Calculated properties

When the reaction AlH2Cl* → AlH2* + Cl* on Al/Rh-terminated RhAl(110) is calculated with r²SCAN+rVV10//rev-vdW-DF2 (remark: the same calculation in rev-vdW-DF2 missed its lab check), the forward barrier E$_{a}$,fwd, referenced to the adsorbed reactant is 0.74 eV and the E$_{a}$,app (from the gas-phase reactant) is -2.90 eV.
When the reaction Ta(HI)N* → TaN* + HI* on N-terminated ε-TaN(10-11) is calculated with RPBE//rev-vdW-DF2 (remark: the saddle is mainly another motion than the bond's breaking; further bonds break past the saddle), the forward barrier E$_{a}$,fwd, referenced to the adsorbed reactant is 0.52 eV.
When the surface reaction Mo(NH$_{3}$)(CO)(ads) → Mo(NH$_{2}$)(CO)(ads) + H(ads) on the Mo/N-terminated (001) plane of β-Mo$_{2}$N is calculated with r²SCAN+rVV10//rev-vdW-DF2 (remark: the same calculation in rev-vdW-DF2 missed its lab check), the forward barrier E$_{a}$,fwd, referenced to the adsorbed reactant is 1.08 eV.
We ran RPBE//rev-vdW-DF2 on the dissociation of adsorbed CH$_{3}$NH into adsorbed CH$_{3}$ and NH on the Si-terminated CoSi$_{2}$(111) surface and found that its forward barrier E$_{a}$,fwd, referenced to the adsorbed reactant is 2.41 eV.
When breakdown of CHCCHCHC already adsorbed on ruthenium (10$\bar{1}$1) into CCHCHC* and CH* is calculated with optB88-vdW//rev-vdW-DF2 (remark: the same calculation in rev-vdW-DF2 missed its lab check), the forward barrier E$_{a}$,fwd, referenced to the adsorbed reactant is 0.65 eV.
We ran r²SCAN+rVV10//rev-vdW-DF2 on the reaction MoCp(NO)* → Mo(NO)* + (Cp)* on Mo(110) (remark: the same calculation in rev-vdW-DF2 missed its lab check; the path may rise further; only an estimate, as no saddle converged) and found that its forward barrier E$_{a}$,fwd, referenced to the adsorbed reactant is 1.08 eV.
We ran r²SCAN+rVV10//rev-vdW-DF2 on NO* → N* + O* on Si-terminated tetragonal WSi$_{2}$(112) (remark: the same calculation in rev-vdW-DF2 missed its lab check; the surface itself rearranges) and found that its forward barrier E$_{a}$,fwd, referenced to the adsorbed reactant is 0.24 eV.
We ran optB88-vdW//rev-vdW-DF2 on the reaction Al(Me-amd)Cl2* → Al(Me-amd)Cl* + Cl* on Al/Ni-terminated NiAl(110) (Me-amd: N,N'-dimethylacetamidinate) (remark: the same calculation in rev-vdW-DF2 missed its lab check; the saddle has no imaginary mode on a rigid slab; close to its periodic image, so may depend on the cell's size; DFT didn't follow the whole path; the top lies below the separated reactants or products) and found that its forward barrier E$_{a}$,fwd, referenced to the adsorbed reactant is 0.19 eV and its E$_{a}$,app (from the gas-phase reactant) is -1.46 eV.
When dissociation of adsorbed SiH$_{3}$Cl into SiH$_{2}$Cl* and H* on Si-terminated NbSi$_{2}$(10$\bar{1}$2) is calculated with RPBE//rev-vdW-DF2, the forward barrier E$_{a}$,fwd, referenced to the adsorbed reactant is 0.02 eV and the E$_{a}$,app (from the gas-phase reactant) is -0.19 eV.
We ran RPBE//rev-vdW-DF2 on the elementary step Al(Me-AMD)I* → Al(Me-AMD)* + I* over the Al–Ir-terminated (110) surface of IrAl (Me-amd: N,N'-dimethylacetamidinate) and found that its forward barrier E$_{a}$,fwd, referenced to the adsorbed reactant is 0.10 eV.
We ran optB88-vdW//rev-vdW-DF2 on the surface reaction CHCHCC_ads → CHCHC_ads + C$_{ads}$ at the Al-terminated (110) surface of Al$_{3}$Ti (remark: the same calculation in rev-vdW-DF2 missed its lab check) and found that its forward barrier E$_{a}$,fwd, referenced to the adsorbed reactant is 1.29 eV.
We ran RPBE//rev-vdW-DF2 on the elementary step *Hf(NH$_{3}$)Cl$_{4}$ → *Hf(HCl)(NH$_{2}$)Cl$_{3}$ on the Hf/N-terminated (100) surface of HfN (remark: the program warned about an electronic state) and found that its forward barrier E$_{a}$,fwd, referenced to the adsorbed reactant is 1.64 eV.